Formula & Symmetry & System & Method & Remark & Result & lab value \\
\hline
CaYIn$_{6}$ & P4/mmm, no. 123 & Sr$_\text{Y}$, 1 out of 4 & r²SCAN & - & lattice parameter a 4.676 Å; unit-cell edge length c 9.323 Å; average of the 12 shortest interatomic distances from the doping site 3.345 Å; volume change per atom 1.559 % & - \\
HfTa$_{2}$MoC$_{3}$ & R3m, no. 160 & Nb$_\text{Ta}$ (site 1 of 2), 1 out of 8 & r²SCAN & - & lattice parameter a 3.122 Å; unit-cell edge length c 30.79 Å; average of the 3 shortest interatomic distances from the doping site 2.173 Å; volume change per atom 0.123 % & - \\
SnGe$_{3}$Si$_{6}$ & Imm2, no. 44 & As$_\text{Si}$ (site 1 of 6), 1 out of 18 & r²SCAN & - & lattice parameter a 3.969 Å; lattice parameter b 3.973 Å; unit-cell edge length c 28.13 Å; average of the 4 shortest interatomic distances from the doping site 2.460 Å; volume change per atom 0.205 % & - \\
CrCo$_{7}$ & Fm$\bar{3}$m, no. 225 & - & GGA-PBEsol & doubtful & lattice parameter a 6.927 Å & - \\
Rh3CuAl2 & P4/mmm & - & r²SCAN & - & lattice parameter a 2.968 Å; unit-cell edge length c 8.889 Å; D$_{calc}$ 9.040 g cm⁻³; ⟨d$_{NN}$⟩ 2.546 Å; Cu–neighbour distance averaged over the 14 closest atoms 2.742 Å & - \\
W$_{3}$Mo$_{2}$S$_{5}$Se$_{5}$ & Cm, no. 8 & - & r²SCAN+D3(BJ) & - & lattice parameter a 12.89 Å; lattice parameter b 3.235 Å; unit-cell edge length c 14.56 Å; D$_{calc}$ 7.465 g cm⁻³; ⟨d$_{NN}$⟩ 2.439 Å; interaxial angle β in the conventional cell 108.0 deg & - \\
WMoGeSi$_{3}$ & P4/mmm, no. 123 & Ta$_\text{W}$ (next to 2 Ge and 8 Si), 1 out of 8 & r²SCAN & - & lattice parameter a 3.237 Å; unit-cell edge length c 15.87 Å; average of the 10 shortest interatomic distances from the doping site 2.650 Å; volume change per atom 0.441 % & - \\
Sn2SSe & R3m & - & r²SCAN+rVV10 & - & lattice parameter a 3.948 Å; unit-cell edge length c 24.78 Å & - \\
Au$_{8}$CuIn$_{2}$ & Immm, no. 71 & - & r²SCAN & - & lattice parameter a 3.918 Å; lattice parameter b 8.487 Å; unit-cell edge length c 12.19 Å; D$_{calc}$ 15.31 g cm⁻³; ⟨d$_{NN}$⟩ 2.809 Å; minimum nearest-neighbour distance 2.760 Å & - \\
cubic SrFeO$_{3}$ & - & - & r²SCAN & - & lattice parameter a 3.826 Å & a = 3.869 Å (perovskite type) \\
HfZr$_{3}$O$_{8}$ & P$\bar{4}$m2, no. 115 & Y$_\text{Zr}$ (site 1 of 2), 8.33% Y doping & r²SCAN & - & lattice parameter a 3.609 Å; unit-cell edge length c 10.43 Å; average of the 4 shortest interatomic distances from the doping site 2.251 Å; volume change per atom 0.966 % & - \\
TiCo2Al2 & - & (100) film, about 11 Å thick & GGA-PBEsol & - & lattice parameter a 2.806 Å; lattice parameter b 15.82 Å; ⟨d$_{NN}$⟩ 2.419 Å; thickness between the outermost atoms 9.835 Å & - \\
Nb$_{3}$MnSe$_{6}$ & P6$_{3}$22, no. 182 & S$_\text{Se}$, 1 out of 24 & r²SCAN & - & lattice parameter a 6.065 Å; unit-cell edge length c 13.14 Å; average of the 4 shortest interatomic distances from the doping site 2.495 Å; volume change per atom -0.525 % & - \\
CaRh$_{3}$GaGe & P$\bar{6}$m2, no. 187 & Li$_\text{Ga}$, 1 out of 6 & r²SCAN & - & lattice parameter a 5.636 Å; unit-cell edge length c 3.709 Å; average of the 6 shortest interatomic distances from the doping site 2.501 Å; volume change per atom -0.448 % & - \\
Hf$_{2}$PdAu$_{3}$ & P4mm, no. 99 & - & r²SCAN & - & lattice parameter a 3.523 Å; unit-cell edge length c 8.662 Å; D$_{calc}$ 16.28 g cm⁻³; ⟨d$_{NN}$⟩ 2.847 Å; minimum nearest-neighbour distance 2.822 Å & - \\
fergusonite LuNbO$_{4}$ & C2/c, no. 15 & S$_\text{O}$ (3-fold site), 1 out of 16 & HSE & - & lattice parameter a 7.123 Å; lattice parameter b 11.13 Å; unit-cell edge length c 5.105 Å; avg. dopant–NN distance 2.331 Å; volume change per atom 5.089 % & - \\
Mg$_{2}$Zn$_{5}$O$_{7}$ & C2/m, no. 12 & In$_\text{Zn}$ (site 1 of 3), 1 out of 15 & r²SCAN & - & lattice parameter a 10.05 Å; lattice parameter b 3.032 Å; unit-cell edge length c 9.111 Å; average of the 6 shortest interatomic distances from the doping site 2.187 Å; volume change per atom 2.819 % & - \\
YSb4Te7 & P-3m1 & Sn substituting for Sb (3-fold site), 1 in 12 & r²SCAN+D3(BJ) & - & lattice parameter a 4.328 Å; unit-cell edge length c 24.32 Å; average of the 3 shortest interatomic distances from the doping site 3.079 Å; volume change per atom 0.390 % & - \\
Ta3Al2C & P4132 & Sn substituting for Al, 1 in 8 & r²SCAN & - & lattice parameter a 7.086 Å; average of the 12 shortest interatomic distances from the doping site 2.917 Å; volume change per atom 1.145 % & - \\
TaNb$_{5}$C$_{3}$ & R3, no. 146 & - & r²SCAN & - & lattice parameter a 5.421 Å; unit-cell edge length c 14.92 Å & - \\
Mg$_{3}$CdZn$_{2}$O$_{6}$ & P$\bar{4}$m2, no. 115 & Y$_\text{Mg}$ (site 2 of 2), 1 out of 12 & r²SCAN & - & lattice parameter a 3.335 Å; unit-cell edge length c 13.81 Å; average of the 4 shortest interatomic distances from the doping site 2.127 Å; volume change per atom 2.473 % & - \\
MgCdZn$_{2}$S$_{4}$ & P3m1, no. 156 & P$_\text{S}$ (next to 3 Cd and 1 Zn), 6.25% P doping & r²SCAN & - & lattice parameter a 3.920 Å; unit-cell edge length c 13.05 Å; average of the 4 shortest interatomic distances from the doping site 2.433 Å; volume change per atom -0.053 % & - \\
BaPdInGa & R3m, no. 160 & - & r²SCAN & - & lattice parameter a 4.514 Å; unit-cell edge length c 18.36 Å; D$_{calc}$ 6.587 g cm⁻³; ⟨d$_{NN}$⟩ 2.891 Å; minimum nearest-neighbour distance 2.613 Å & - \\
Ga$_{5}$PSb$_{4}$ & I$\bar{4}$, no. 82 & - & r²SCAN & - & lattice parameter a 9.461 Å; unit-cell edge length c 5.992 Å & - \\
Mn$_{2}$FeCo & Pmm2, no. 25 & Al$_\text{Fe}$, 1 out of 8 & r²SCAN & - & lattice parameter a 2.441 Å; lattice parameter b 3.902 Å; unit-cell edge length c 4.290 Å; average of the 12 shortest interatomic distances from the doping site 2.489 Å; volume change per atom 1.165 % & - \\
MgYSc$_{4}$Se$_{8}$ & R3m, no. 160 & - & r²SCAN & - & lattice parameter a 7.957 Å; unit-cell edge length c 19.80 Å & - \\
Ta$_{2}$W & C2/m, no. 12 & Nb$_\text{W}$, 1 out of 12 & r²SCAN & - & lattice parameter a 10.35 Å; lattice parameter b 3.238 Å; unit-cell edge length c 6.552 Å; average of the 8 shortest interatomic distances from the doping site 2.810 Å; volume change per atom 0.327 % & - \\
NiS$_{6}$F$_{2}$ & C2/m, no. 12 & Co$_\text{Ni}$, 1 out of 4 & rVV10 & not the ground state & lattice parameter a 8.441 Å; lattice parameter b 10.79 Å; unit-cell edge length c 3.539 Å; average of the 6 shortest interatomic distances from the doping site 2.253 Å; volume change per atom 0.279 % & - \\
Sc$_{2}$Mn$_{3}$Fe & P6$_{3}$/mmc, no. 194 & Mg$_\text{Sc}$, 1 out of 12 & GGA-PBEsol & - & lattice parameter a 4.750 Å; unit-cell edge length c 8.117 Å; average of the 16 shortest interatomic distances from the doping site 2.848 Å; volume change per atom -0.363 % & - \\
In$_{7}$P$_{3}$As$_{4}$ & Imm2, no. 44 & - & r²SCAN & - & lattice parameter a 4.259 Å; lattice parameter b 29.81 Å; unit-cell edge length c 6.016 Å & - \\
stannite-type Cu$_{2}$CdGeTe$_{4}$ & - & Hf$_\text{Cu}$, 1 out of 8 & r²SCAN & - & lattice parameter a 6.225 Å; unit-cell edge length c 12.32 Å; average of the 4 shortest interatomic distances from the doping site 2.741 Å; volume change per atom 4.109 % & - \\
TaNbMoAl$_{9}$ & Fmm2, no. 42 & Sn$_\text{Al}$ (next to 8 Al, 2 Mo and 2 Nb), 1 out of 27 & r²SCAN & - & lattice parameter a 5.429 Å; lattice parameter b 8.483 Å; unit-cell edge length c 16.28 Å; average of the 12 shortest interatomic distances from the doping site 2.867 Å; volume change per atom 1.312 % & - \\